Calculated properties

When Ru(Me-amd)2(CO) adsorbed on Ru(0001) (Me-amd: N,N'-dimethylacetamidinate) is calculated with RPBE//rev-vdW-DF2 (remark: the same calculation in rev-vdW-DF2 missed its lab check), the formation energy referenced to solid Ru and gas-phase CH4, NH3, H2O and H2 is 13.10 eV.
When P on Si's site next to a vacancy of Si in 4H-SiC in P63mc (4H polytype, charge -1, spin 1, on the hexagonal site of Si and the quasi-cubic site of Si, about Cs symmetry, nucleus: Si with 4 C at 1.82 to 1.92 Å, 3.68 Å from the atom with the most spin) is calculated with HSE06, the net unpaired spin inside the atomic Voronoi polyhedron is 0.001 electrons, the atomic s spin population ρs (PAW sphere) is -0.002 electrons, the integrated p spin density inside the atomic PAW sphere is -0.005 electrons and the Nd↑ − Nd↓ in the atom's PAW sphere is 0.006 electrons.
When W(CO)6 adsorbed on the hydroxylated monoclinic ZrO2 (-111) surface (4.5 bridging OH/nm²) (molecular adsorption, coverage 0.75 nm⁻²) is calculated with HSE06-D3//r2SCAN+rVV10 (remark: not checked against measurements), the Ead (negative values indicate attraction to the surface) is -0.85 eV.
When the first transition state in the aqueous oxidation of the Si-H bond of Si(NH2)3-H (a cluster model of hydrogen-rich nitride or polysilazane) by H2O2 (3 further explicit waters, etchant at 1 mol/L, multistep oxidation; at this point: Si-O forms) is calculated with ωB97M-V/SMD//B3LYP-D4 (remark: the vibrations don't confirm a saddle), the Si-H Wiberg bond order (bond to the leaving group) is 0.86, the partial charge on the central Si from IAO population analysis is 1.53 e, the net atomic charge of the leaving H from IAO population analysis is -0.19 e and the bond order (Wiberg) of the nascent Si–O bond is 0.07.